First-principles data

| Formula | Symmetry | Case | Method | Remark | Result |
|---|---|---|---|---|---|
| tetragonal Al3 La2 Pd4 Si1 | P-4m2 | - | r2SCAN+SOC | - | calculated energy gap 0.0 eV |
| monoclinic Ag2 V1 | C2/m | - | GGA-PBEsol | - | cell volume per atom 16 Å^3/atom |
| Hf2Co3Ga | R-3m | - | GGA-PBEsol | - | cell volume per atom 14 Å^3/atom |
| CuAu-ordered InGaP₂ | - | - | LDA | - | mh* (harmonic average over directions) 0.143 m₀ |
| monoclinic Ge3 Ni4 Si1 | Pm | (010) in-plane biaxial strain of +3%, no out-of-plane cell relaxation | MACE-MPA-0 (machine-learned potential) | - | energy difference ΔE with respect to the unstrained lattice 20.85 meV/atom; half-trace of the in-plane stress tensor (compression negative) 7.799 GPa |
| monoclinic As1 I1 Se1 | C2/m | - | AK13 | - | mh* (harmonic average over directions) 0.958 m₀ |
| tetragonal Ga2 Se1 Si1 | I-42d | - | GGA-PBEsol | doubtful | orientationally averaged electronic relative permittivity εr,∞ 13.30; n∞ (orientational average) 3.647 |
| monoclinic Al3 B1 N2 Sb2 | Pm | with the lattice vectors of Ga₃BN₂Sb₂ | r2SCAN+D4+SOC | - | DOS near EF (about ±0.2 eV) 0.228 states/eV per atom |
| beta-Zn2P2O7 | C2/m | - | HSE | - | calculated energy gap 5.9 eV |
| hexagonal Ge2 Ru1 Sn3 Y3 | P-62m | -0.75% uniaxial strain parallel to [1-100] | HSE | - | calculated energy gap 0.0 eV |
| RuPd3Ge2Si2 | P4mm | - | r²SCAN | - | net magnetic moment μ 0.1 μB per atom |
| monoclinic C₁₆H₆F₄N₂O₂ | P2₁/c | - | HISS | doubtful | mh* (harmonic average over directions) 5.980 m₀ |